Within PBEsol, a single Mn adatom at a close-packed step of Cu(100) is found to have an energy change for attachment to the step from the lower terrace, relative to the terrace site of -0.536 eV. Within PBEsol, a single Rh adatom at an A step (with a square microfacet) of Rh(111) is found to have an energy change for attachment to the step from the lower terrace, relative to the terrace site of -1.303 eV. a single Ir adatom at an Sb-substituted B-type step of Ir(111), with every second edge atom replaced by Sb was studied in r2SCAN+rVV10 (remark: the adatom is metastable, as it's lower once it enters or rearranges the surface; the added element's arrangement is assumed), where its energy change for attachment to the step from the lower terrace, relative to the terrace site equals -0.955 eV.